Calculated properties

Formula & Symmetry & Theory & Result \\
\hline
monoclinic WAs$_{2}$ (tungsten diarsenide) & C2/m, monoclinic & r2SCAN & ρ$_{ph}$(300 K) along the best-conducting direction (r2SCAN) 37.82 μΩ cm; ratio of the largest to the smallest principal resistivity calculated with r2SCAN 3.64; ρ$_{ph}$(77 K) from Ziman's formula with r2SCAN 11.25 μΩ cm; temperature coefficient of resistivity (TCR) due to electron-phonon scattering at 300 K, calculated with r2SCAN 0.357 % per K; Drude relaxation time at 300 K (r2SCAN) 7.8 fs; r2SCAN plasma frequency 3.07 eV \\
tetragonal CuPd$_{3}$Sc$_{4}$ & P4/mmm, tetragonal & r2SCAN & ρ$_{ph}$(300 K) along the best-conducting direction (r2SCAN) 13.00 μΩ cm; ratio of the largest to the smallest principal resistivity calculated with r2SCAN 2.48; ρ$_{ph}$(77 K) from Ziman's formula with r2SCAN 3.24 μΩ cm; temperature coefficient of resistivity (TCR) due to electron-phonon scattering at 300 K, calculated with r2SCAN 0.349 % per K; Drude relaxation time at 300 K (r2SCAN) 10.5 fs; r2SCAN plasma frequency 5.35 eV \\
ScMo2 & Fd-3m & r2SCAN & ρ$_{ph}$(300 K) along the best-conducting direction (r2SCAN) 23.16 μΩ cm \\
cubic ZnBa & Pm$\bar{3}$m, cubic & r2SCAN & ρ$_{ph}$(300 K) along the best-conducting direction (r2SCAN) 27.56 μΩ cm \\
monoclinic SnIn$_{3}$Li$_{6}$ & P2$_{1}$/m, monoclinic & r2SCAN & ρ$_{ph}$(300 K) along the best-conducting direction (r2SCAN) 25.65 μΩ cm \\
monoclinic Zr$_{6}$N$_{5}$ & C2/m, monoclinic & r2SCAN & ρ$_{ph}$(300 K) along the best-conducting direction (r2SCAN) 38.21 μΩ cm \\
Cu4Se5S & Pmmn & r2SCAN & ρ$_{ph}$(300 K) along the best-conducting direction (r2SCAN) 69.73 μΩ cm \\
NiIrSi & Pnma & r2SCAN & ρ$_{ph}$(300 K) along the best-conducting direction (r2SCAN) 43.49 μΩ cm; ratio of the largest to the smallest principal resistivity calculated with r2SCAN 1.48; ρ$_{ph}$(77 K) from Ziman's formula with r2SCAN 7.83 μΩ cm; temperature coefficient of resistivity (TCR) due to electron-phonon scattering at 300 K, calculated with r2SCAN 0.368 % per K; Drude relaxation time at 300 K (r2SCAN) 13.2 fs; r2SCAN plasma frequency 2.73 eV \\
Hf3GeN & Cmcm & r2SCAN & ρ$_{ph}$(300 K) along the best-conducting direction (r2SCAN) 20.28 μΩ cm; ratio of the largest to the smallest principal resistivity calculated with r2SCAN 3.49; ρ$_{ph}$(77 K) from Ziman's formula with r2SCAN 5.08 μΩ cm; temperature coefficient of resistivity (TCR) due to electron-phonon scattering at 300 K, calculated with r2SCAN 0.383 % per K; Drude relaxation time at 300 K (r2SCAN) 11.7 fs; r2SCAN plasma frequency 3.44 eV \\
Ca5Au2 & C2/c & r2SCAN & ρ$_{ph}$(300 K) along the best-conducting direction (r2SCAN) 33.08 μΩ cm \\
tetragonal ZnLa$_{2}$O$_{2}$ & I4/mmm, tetragonal & r2SCAN & ρ$_{ph}$(300 K) along the best-conducting direction (r2SCAN) 47.73 μΩ cm; ratio of the largest to the smallest principal resistivity calculated with r2SCAN 5.06; ρ$_{ph}$(77 K) from Ziman's formula with r2SCAN 13.06 μΩ cm; temperature coefficient of resistivity (TCR) due to electron-phonon scattering at 300 K, calculated with r2SCAN 0.355 % per K; Drude relaxation time at 300 K (r2SCAN) 6.3 fs; r2SCAN plasma frequency 3.45 eV \\
Hf4N3 & R-3m & r2SCAN & ρ$_{ph}$(300 K) along the best-conducting direction (r2SCAN) 27.35 μΩ cm; ratio of the largest to the smallest principal resistivity calculated with r2SCAN 1.45; ρ$_{ph}$(77 K) from Ziman's formula with r2SCAN 4.16 μΩ cm; temperature coefficient of resistivity (TCR) due to electron-phonon scattering at 300 K, calculated with r2SCAN 0.419 % per K; Drude relaxation time at 300 K 7.87 fs; r2SCAN plasma frequency 4.25 eV \\
monoclinic ZrHf$_{2}$C$_{2}$ & C2/m, monoclinic & r2SCAN & ρ$_{ph}$(300 K) along the best-conducting direction (r2SCAN) 17.30 μΩ cm; ratio of the largest to the smallest principal resistivity calculated with r2SCAN 1.80; ρ$_{ph}$(77 K) from Ziman's formula with r2SCAN 2.10 μΩ cm; temperature coefficient of resistivity (TCR) due to electron-phonon scattering at 300 K, calculated with r2SCAN 0.448 % per K; Drude relaxation time at 300 K (r2SCAN) 17.8 fs; r2SCAN plasma frequency 3.65 eV \\
hexagonal Ti$_{4}$AlN$_{3}$ & P6$_{3}$/mmc, hexagonal & r2SCAN & ρ$_{ph}$(300 K) along the best-conducting direction (r2SCAN) 43.95 μΩ cm \\
tetragonal LaCaSi$_{4}$ & I$\bar{4}$m2, tetragonal & r2SCAN & ρ$_{ph}$(300 K) along the best-conducting direction (r2SCAN) 21.79 μΩ cm \\
tetragonal Ga$_{2}$Zn$_{3}$Cu$_{4}$ & P4/mmm, tetragonal & r2SCAN & ρ$_{ph}$(300 K) along the best-conducting direction (r2SCAN) 6.65 μΩ cm; ratio of the largest to the smallest principal resistivity calculated with r2SCAN 1.64; ρ$_{ph}$(77 K) from Ziman's formula with r2SCAN 1.43 μΩ cm; temperature coefficient of resistivity (TCR) due to electron-phonon scattering at 300 K, calculated with r2SCAN 0.352 % per K; Drude relaxation time at 300 K (r2SCAN) 11.2 fs; r2SCAN plasma frequency 7.56 eV \\
Y3Zr2N4 & C2/m & r2SCAN & ρ$_{ph}$(300 K) along the best-conducting direction (r2SCAN) 31.27 μΩ cm; ratio of the largest to the smallest principal resistivity calculated with r2SCAN 1.30; ρ$_{ph}$(77 K) from Ziman's formula with r2SCAN 2.82 μΩ cm; temperature coefficient of resistivity (TCR) due to electron-phonon scattering at 300 K, calculated with r2SCAN 0.434 % per K; Drude relaxation time at 300 K (r2SCAN) 9.3 fs; r2SCAN plasma frequency 3.93 eV \\
MoPt2-type Pt$_{2}$W & - & r2SCAN & ρ$_{ph}$(300 K) along the best-conducting direction (r2SCAN) 9.26 μΩ cm; ratio of the largest to the smallest principal resistivity calculated with r2SCAN 3.96; ρ$_{ph}$(77 K) from Ziman's formula with r2SCAN 2.89 μΩ cm; temperature coefficient of resistivity (TCR) due to electron-phonon scattering at 300 K, calculated with r2SCAN 0.352 % per K; Drude relaxation time at 300 K (r2SCAN) 8.2 fs; r2SCAN plasma frequency 6.09 eV \\
orthorhombic Cu$_{5}$Ni$_{5}$Y$_{2}$ & Pmmm, orthorhombic & r2SCAN & ρ$_{ph}$(300 K) along the best-conducting direction (r2SCAN) 9.49 μΩ cm \\
anti-CdI2-type tantalum hemicarbide & - & r2SCAN & ρ$_{ph}$(300 K) along the best-conducting direction (r2SCAN) 11.96 μΩ cm \\
cubic RuMoV$_{2}$ & Fm$\bar{3}$m, cubic & r2SCAN & ρ$_{ph}$(300 K) along the best-conducting direction (r2SCAN) 15.26 μΩ cm; ratio of the largest to the smallest principal resistivity calculated with r2SCAN 1.00; ρ$_{ph}$(77 K) from Ziman's formula with r2SCAN 1.45 μΩ cm; temperature coefficient of resistivity (TCR) due to electron-phonon scattering at 300 K, calculated with r2SCAN 0.393 % per K; Drude relaxation time at 300 K (r2SCAN) 20.0 fs; r2SCAN plasma frequency 4.01 eV \\
hexagonal Pb$_{3}$Zr$_{5}$Si & P6$_{3}$/mcm, hexagonal & r2SCAN & ρ$_{ph}$(300 K) along the best-conducting direction (r2SCAN) 37.42 μΩ cm \\
orthorhombic SnTh$_{3}$C & Cmcm, orthorhombic & r2SCAN & ρ$_{ph}$(300 K) along the best-conducting direction (r2SCAN) 36.60 μΩ cm \\
Hf3Te2 & I4/mmm & r2SCAN & ρ$_{ph}$(300 K) along the best-conducting direction (r2SCAN) 42.34 μΩ cm; ratio of the largest to the smallest principal resistivity calculated with r2SCAN 10.86; ρ$_{ph}$(77 K) from Ziman's formula with r2SCAN 13.08 μΩ cm; temperature coefficient of resistivity (TCR) due to electron-phonon scattering at 300 K, calculated with r2SCAN 0.343 % per K; Drude relaxation time at 300 K (r2SCAN) 9.0 fs; r2SCAN plasma frequency 2.99 eV \\
rhombohedral Ga$_{2}$Hf$_{5}$C$_{3}$ & R$\bar{3}$m, rhombohedral & r2SCAN & ρ$_{ph}$(300 K) along the best-conducting direction (r2SCAN) 15.29 μΩ cm \\
orthorhombic NdSb$_{2}$ (neodymium diantimonide) & Cmce, orthorhombic & r2SCAN & ρ$_{ph}$(300 K) along the best-conducting direction (r2SCAN) 23.52 μΩ cm \\
NdPt3B & P4mm & r2SCAN & ρ$_{ph}$(300 K) along the best-conducting direction (r2SCAN) 7.92 μΩ cm \\
orthorhombic ScGe$_{2}$ (scandium digermanide) & Cmcm, orthorhombic & r2SCAN & ρ$_{ph}$(300 K) along the best-conducting direction (r2SCAN) 13.59 μΩ cm; ratio of the largest to the smallest principal resistivity calculated with r2SCAN 2.43; ρ$_{ph}$(77 K) from Ziman's formula with r2SCAN 2.95 μΩ cm; temperature coefficient of resistivity (TCR) due to electron-phonon scattering at 300 K, calculated with r2SCAN 0.363 % per K; Drude relaxation time at 300 K (r2SCAN) 8.1 fs; r2SCAN plasma frequency 5.58 eV \\
hexagonal tungsten carbide & P$\bar{6}$m2, hexagonal & r2SCAN & ρ$_{ph}$(300 K) along the best-conducting direction (r2SCAN) 12.70 μΩ cm; ratio of the largest to the smallest principal resistivity calculated with r2SCAN 1.01; ρ$_{ph}$(77 K) from Ziman's formula with r2SCAN 0.82 μΩ cm; temperature coefficient of resistivity (TCR) due to electron-phonon scattering at 300 K, calculated with r2SCAN 0.527 % per K; Drude relaxation time at 300 K (r2SCAN) 39.0 fs; r2SCAN plasma frequency 3.13 eV \\
tetragonal Ga$_{3}$Ta & I4/mmm, tetragonal & r2SCAN & ρ$_{ph}$(300 K) along the best-conducting direction (r2SCAN) 24.88 μΩ cm; ratio of the largest to the smallest principal resistivity calculated with r2SCAN 1.16; ρ$_{ph}$(77 K) from Ziman's formula with r2SCAN 4.12 μΩ cm; temperature coefficient of resistivity (TCR) due to electron-phonon scattering at 300 K, calculated with r2SCAN 0.361 % per K; Drude relaxation time at 300 K (r2SCAN) 30.7 fs; r2SCAN plasma frequency 2.47 eV \\
tetragonal NbGeSb & P4/nmm, tetragonal & r2SCAN & ρ$_{ph}$(300 K) along the best-conducting direction (r2SCAN) 32.77 μΩ cm; ratio of the largest to the smallest principal resistivity calculated with r2SCAN 1.63; ρ$_{ph}$(77 K) from Ziman's formula with r2SCAN 5.01 μΩ cm; temperature coefficient of resistivity (TCR) due to electron-phonon scattering at 300 K, calculated with r2SCAN 0.372 % per K; Drude relaxation time at 300 K (r2SCAN) 27.5 fs; r2SCAN plasma frequency 2.18 eV \\
hexagonal Sn$_{2}$K & P6$_{3}$/mmc, hexagonal & r2SCAN & ρ$_{ph}$(300 K) along the best-conducting direction (r2SCAN) 39.78 μΩ cm \\